Simulation summary

When alpha-molybdenum disilicide is calculated with r²SCAN, the shear modulus is 196 GPa and the Young's modulus is 454 GPa. In experiments on it, the shear modulus is 164.8 GPa (tetragonal, sample density 5.991 g/cm3, about 96% dense) and the Young's modulus is 406.9 GPa (ceramic, about 5% porosity, sintered).
When Sc8MgC5 (C2/m) is calculated with r²SCAN, the shear modulus is 52 GPa and the Young's modulus is 132 GPa.
When RbAgSe4 (#19) is calculated with r²SCAN+rVV10, the shear modulus is 11 GPa and the Young's modulus is 28 GPa.
We ran r²SCAN on ilmenite-type sodium bismuthate and found that its shear modulus is 32 GPa and its Young's modulus is 82 GPa.
We ran r²SCAN on LiSbO3 (R-3) and found that its shear modulus is 27 GPa and its Young's modulus is 72 GPa.
When InSbS2 (#11) is calculated with r²SCAN+rVV10, the shear modulus is 17 GPa and the Young's modulus is 46 GPa.
We ran r²SCAN on cubic magnesium hexafluorozirconate and found that its shear modulus is 39 GPa and its Young's modulus is 102 GPa.
When Ta5Ga2Ge (#140) is calculated with r²SCAN, the shear modulus is 88 GPa and the Young's modulus is 231 GPa.